First-principles data

At the r2SCANh level, Ba$_{2}$SrPb$_{2}$Nb$_{4}$O$_{15}$ in P3m1 (remark: doubtful: it includes the strain energy of another functional's geometry) shows a Ba$_{3}$Pb$_{2}$Nb$_{4}$O$_{15}$–Sr$_{3}$Pb$_{2}$Nb$_{4}$O$_{15}$ mixing energy (P3m1 endmembers as reference) of -1.570 meV per atom.